Calculated properties

crystal	space group	system	method	remark	result
amorphous phase of GeO<sub>2</sub>	-	one He atom, at one cell's bottleneck, in a ring of 8 Ge and 8 O atoms, centred 2.24 Å from the nearest atom of the undisturbed glass, closest contact He to O 2.38 Å	r2SCAN+rVV10	a learned potential made the glass	length of the activated jump 5.4 angstrom; maximum net host-atom displacement Δr<sub>max</sub> for the jump 0.1 angstrom; E<sub>TS</sub> − E(shallower site) for that single hop at coarser settings 0.19 eV; barrier height of that single hop above the lower of its two minima, at coarser numerical settings 0.20 eV
an extra Bi atom in amorphous Ti37Al27C36	-	relaxed from the largest voids, mean over sites	RPBE on r2SCAN geometries	the same calculation in r2SCAN missed its lab check; a learned potential made the glass; other atoms move most in some hops; single hops understate the barrier to diffusion	minimum single-hop barrier 1.24 eV
a-InGaZnO (In:Ga:Zn = 10:1:1)	-	O atom (bonded to 3 In; 2.54 Å from the defect) at interstitial H (charge -1; as a hydroxyl; nearest metals In at 2.7 Å, In at 2.8 Å, In at 2.8 Å, In at 3.0 Å and In at 3.0 Å)	DFT (r2SCAN)	such values missed their lab check; a learned potential made the glass; metals trap two of the electrons, and in HSE06 such forms are almost never as stable as charge +1; includes a lasting rearrangement of the glass	NQCC C_Q for ¹⁷O 5.11 MHz; asymmetry parameter η of the electric field gradient tensor 0.83
cubic Y2O3	Ia-3	Bi on Y's site, charge -3, spin 1/2, on the Y site with 6 O at a mean 2.28 Å, about C1 symmetry, nucleus: O with 3 Y at 2.13 to 2.37 Å and 1 Bi at 2.41 Å, 2.41 Å from the atom with the most spin	PBEsol on HSE06 geometries	this charge is never the stable one	¹⁷O Fermi contact term -16.4 MHz; electron–nuclear dipolar coupling constant T for ¹⁷O (A∥ = A<sub>iso</sub> + 2T) -9.18 MHz; ¹⁷O quadrupole coupling constant -2.59 MHz; N↑ − N↓ in the atom's Voronoi cell 0.078 electrons
[Cu(H<sub>2</sub>O)<sub>6</sub>]²⁺ + C<sub>7</sub>H<sub>6</sub>N<sub>2</sub> ⇌ [Cu(C<sub>7</sub>H<sub>6</sub>N<sub>2</sub>)(H<sub>2</sub>O)<sub>5</sub>]²⁺ + H<sub>2</sub>O in water	-	ligand, in any protonation state: benzimidazole	r2SCAN-D4/SMD//B3LYP-D4 with no outer waters	the same calculation in ωB97M-V/SMD missed its lab check; the method's mean absolute error on like measurements is 10.1 log units	log₁₀ K<sub>bind</sub> (25 °C) 5.4
amorphous indium-zinc oxide (1:3 In:Zn)	-	Zn atom (bonded to 4 O; 3.83 Å from the defect) at interstitial H (charge +1; as a hydroxyl; nearest metals Zn at 2.4 Å, Zn at 2.4 Å, Zn at 2.6 Å, Zn at 2.6 Å and In at 2.6 Å)	HSE06 on r2SCAN geometries	such values missed their lab check; a learned potential made the glass	⁶⁷Zn quadrupolar coupling constant C_Q 16.1 MHz
rock salt ZnO with In on 12.5% of the cation sites and compensating vacancies on 6.25% of the cation sites	-	stress-free, one quasi-random Zn39In6O48 cell	r2SCAN+rVV10	not checked against measurements	a 4.307 angstrom
clean (110) surface of molybdenum	-	band of the C-C stretch of CH3 bonded to C (mixed with the rock of CH3 bonded to C; O-C stretch of CH bonded to two C and O; the lower in wavenumber of 2 such; one mode per cell) at the reacting site after the step AlMe2(OiPr) → AlMe(OiPr)* + Me*, cell covering 1.1 square nanometres	rev-vdW-DF2	such values missed their lab check in r2SCAN+rVV10; the product may have lower forms	harmonic wavenumber 891 cm^-1